Simulation summary

crystal & theory & remark & forward activation barrier from the adsorbed reactant [eV] \\
\hline
the reaction CH2N* → HCN* + H* on Ru(10-15) & r2SCAN+rVV10//rev-vdW-DF2 & the same calculation in rev-vdW-DF2 missed its lab check & 0.25 \\